DFT results

Within DFT-r2SCAN, Rh2NpGe2 (I4/mmm, No. 139) is found to have a ΔE_f of -0.8 eV per atom.